Calculated properties

compound, symmetry, system, theory, remark, result
MnFe₂Ni(110) slab, "P4mm, No. 99", thickness t = 6.9 Å, PBEsol, doubtful, ⟨d_NN⟩ 2.397 Å; distance between the top and bottom atomic planes of the slab 5.536 Å; minimum atomic pair distance r_min 2.364 Å
Hf₂TiNbN₄(100) slab, "I-4m2, No. 119", thickness t = 4.4 Å, r2SCAN, -, ⟨d_NN⟩ 2.142 Å; distance between the top and bottom atomic planes of the slab 2.660 Å; minimum atomic pair distance r_min 2.106 Å
CdGeN₂ (cadmium germanium nitride), "I-42d, No. 122", "(110) face, thickness t = 5.2 Å", HSE06, -, ⟨d_NN⟩ 1.874 Å; distance between the top and bottom atomic planes of the slab 4.054 Å; minimum atomic pair distance r_min 1.746 Å
Mo4Rh5Zn, P4/mmm, "(101) surface, 10.8 Å film", r2SCAN, -, ⟨d_NN⟩ 2.607 Å; distance between the top and bottom atomic planes of the slab 10.26 Å; minimum atomic pair distance r_min 2.484 Å
IrRh₂, -, "film with its surfaces parallel to the (001) planes, approximately 11 Å thick, with Pt on the outermost Ir sites", PBEsol, -, ⟨d_NN⟩ 2.653 Å; geometric thickness (center to center of the outermost atoms) 9.420 Å; nearest-neighbour separation between a substitutional atom and the host film 2.664 Å
Ni₃Sn(100) slab, "I4/mmm, No. 139", thickness t = 7.5 Å, r2SCAN, -, ⟨d_NN⟩ 2.491 Å; distance between the top and bottom atomic planes of the slab 6.022 Å; minimum atomic pair distance r_min 2.453 Å
BaSrPdGa(11-20) slab, "R3m, No. 160", thickness t = 6.7 Å, r2SCAN, -, ⟨d_NN⟩ 2.852 Å; distance between the top and bottom atomic planes of the slab 4.833 Å; minimum atomic pair distance r_min 2.438 Å
Sc₅AsTe₅(100) slab, "C2/m, No. 12", thickness t = 12.0 Å, r2SCAN, -, ⟨d_NN⟩ 2.776 Å; distance between the top and bottom atomic planes of the slab 10.65 Å; minimum atomic pair distance r_min 2.608 Å
CrPd₈(100) slab, "I4/mmm, No. 139", thickness t = 8.2 Å, r2SCAN, not the ground state, ⟨d_NN⟩ 2.688 Å; distance between the top and bottom atomic planes of the slab 6.767 Å; minimum atomic pair distance r_min 2.672 Å
TaPt₃Ni(001) slab, "C2/c, No. 15", thickness t = 6.7 Å, r2SCAN, -, ⟨d_NN⟩ 2.633 Å; distance between the top and bottom atomic planes of the slab 4.522 Å; minimum atomic pair distance r_min 2.609 Å
La₂Pd₆B(0001) slab, "P-3m1, No. 164", thickness t = 5.3 Å, r2SCAN, -, ⟨d_NN⟩ 2.306 Å; distance between the top and bottom atomic planes of the slab 2.921 Å; minimum atomic pair distance r_min 2.125 Å
Ni₇Cu₂(11-20) slab, "P-31m, No. 162", thickness t = 8.5 Å, PBEsol, -, ⟨d_NN⟩ 2.394 Å; distance between the top and bottom atomic planes of the slab 7.513 Å; minimum atomic pair distance r_min 2.356 Å
GeTiSe3, R-3, "sheet, 2 layers", r2SCAN+rVV10, -, ⟨d_NN⟩ 2.512 Å; geometric thickness (center to center of the outermost atoms) 9.543 Å; average interlayer spacing 6.176 Å
CuSn₂(100) slab, "Pnma, No. 62", thickness t = 5.3 Å, r2SCAN, -, ⟨d_NN⟩ 2.655 Å; distance between the top and bottom atomic planes of the slab 3.118 Å; minimum atomic pair distance r_min 2.567 Å
VPt₄Pd₂(110) slab, "C2/m, No. 12", thickness t = 10.5 Å, r2SCAN, -, ⟨d_NN⟩ 2.567 Å; distance between the top and bottom atomic planes of the slab 9.598 Å; minimum atomic pair distance r_min 2.399 Å
Ga6Te3SeS2, Cm, "sheet, 1 layer", r2SCAN+D3(BJ), -, ⟨d_NN⟩ 2.451 Å; geometric thickness (center to center of the outermost atoms) 5.364 Å; cell length a 3.878 Å; b lattice parameter 22.46 Å